Simulation summary

We ran r2SCAN+rVV10 on MnAl2Te4 in I-42m and found that its effective mass of electrons in the (001) plane is 0.85 m₀ and its electron effective mass m<sub>e</sub>* along the c direction is 0.47 m₀.
We ran r2SCAN+rVV10 on Rb<sub>3</sub>Tl<sub>2</sub>AgCl<sub>6</sub> in C2/m, #12 and found that its electron effective mass in a direction tilted 3 degrees from the a axis is 0.53 m₀, its electron mass parallel to the b-axis is 0.54 m₀ and its electron effective mass at 3° from c* is 1.3 m₀.
We ran r²SCAN on Ba<sub>3</sub>CaNp<sub>2</sub>O<sub>9</sub> in C2/m, #12 and found that its electron mass parallel to the b-axis is 7.6 m₀ and its m<sub>e</sub>* along a is 13 m₀.
We ran r2SCAN+rVV10 on Sc3SeBr4Cl3 in P3m1 and found that its effective mass of electrons in the (001) plane is 1.4 m₀.
When C6H26N4O10S2 in P-1 is calculated with r2SCAN+rVV10, the electron effective mass at 14° from the normal to the ac plane is 1.1 m₀, the electron m* at 14° relative to [101] is 1.6 m₀ and the electron m* at 11° relative to [10−1] is 1.6 m₀.
We ran r2SCAN+U+rVV10 on TmCrCl<sub>6</sub> in C2, #5 and found that its electron m* at 6° relative to [101] is 2.1 m₀, its electron mass parallel to the b-axis is 7.6 m₀ and its electron m* at 5° relative to [10−1] is 33 m₀.
When Na<sub>6</sub>H<sub>5</sub>F in C2/m, #12 is calculated with r²SCAN, the electron m* at 10° relative to [101] is 0.79 m₀ and the electron mass transverse to that direction is 0.65 m₀.
When RbCa<sub>2</sub>PuCl<sub>8</sub> in P2/m, #10 is calculated with r2SCAN+rVV10, the electron effective mass at 18° from c* is 12 m₀.
When Zr2Rh2BiSb in Pm is calculated with r²SCAN, the electron mass parallel to the b-axis is 1.4 m₀, the electron effective mass in a direction tilted 4 degrees from the a axis is 1.4 m₀ and the electron effective mass at 4° from c* is 1.4 m₀.
When C16H20Co3N14O12 in P-1 is calculated with r2SCAN+rVV10, the electron effective mass at 11° from the normal to the ac plane is 10 m₀, the electron effective mass in a direction tilted 12 degrees from the a axis is 16 m₀ and the electron effective mass at 14° from c* is 48 m₀.
When YSe<sub>2</sub> (yttrium diselenide) in Immm, #71 is calculated with r2SCAN+rVV10, the electron mass parallel to the b-axis is 0.13 m₀, the electron effective mass m<sub>e</sub>* along the c direction is 4.1 m₀ and the m<sub>e</sub>* along a is 11 m₀.
When Cs<sub>2</sub>MoBr<sub>4</sub>Cl<sub>2</sub> in C2/m, #12 is calculated with r2SCAN+U+rVV10, the electron effective mass m<sub>e</sub>* along the c direction is 1.7 m₀, the m<sub>e</sub>* (⊥ bc) is 7.0 m₀ and the electron mass parallel to the b-axis is 20 m₀.